Calculated properties

| crystal | space group | system | functional | remark | top zone-centre optical mode [1/cm] |
|---|---|---|---|---|---|
| tetragonal As2 Si2 Ta1 V1 | No. 99 | - | PET-OMAD-S (machine-learned potential) | without LO-TO splitting | 448 |
| orthorhombic Ca1 Sc1 Zn4 | No. 47 | (001) plane strained biaxially by +2% | HSE06 | without LO-TO splitting | 211 |
| orthorhombic Hf1 Ni1 Si3 Zr1 | No. 38 | - | PBEsol | without LO-TO splitting | 378 |
| LiSO3F | C2/m | +1.5% biaxial strain in the (001) plane | HSE06+D3(BJ) | without LO-TO splitting | 1368 |
| 2H-WTe₂ | - | under uniaxial strain of +2% in the [0001] direction | rev-vdW-DF2 | without LO-TO splitting | 239 |
| tetragonal Hf4 P1 Zn1 | No. 97 | - | SevenNet-0 (machine-learned potential) | without LO-TO splitting | 313 |
| rhombohedral Cs1 F6 I1 | No. 166 | - | PBEsol | without LO-TO splitting | 558 |
| V3N | P6322 | - | PBEsol | without LO-TO splitting | 713 |
| cubic Al4 Nb1 Zr1 | No. 216 | (001) in-plane biaxial strain of +1%, no out-of-plane cell relaxation | PET-OMat-S (machine-learned potential) | without LO-TO splitting | 490 |
| cubic Nb1 Ni5 | No. 216 | pressure: 2 GPa | PET-OMat-S (machine-learned potential) | without LO-TO splitting | 447 |
| tetragonal As3 Hf2 Sn1 | No. 115 | - | SevenNet-0 (machine-learned potential) | without LO-TO splitting | 200 |
| LaBiAl2O6 | R3 | - | PBEsol | without LO-TO splitting | 735 |